r2SCAN meta-GGA gives NbTi2Si6 [No. 21] a mean Bader effective charge QB of Ti of 1.28 e, a mean Bader effective charge QB of Nb of 0.87 e and a mean Bader effective charge QB of Si of -0.57 e.
r2SCAN meta-GGA gives Ga5Ru6Mn [No. 65] a largest spin magnetic moment in an atom-centered sphere of 3.13 μ_B.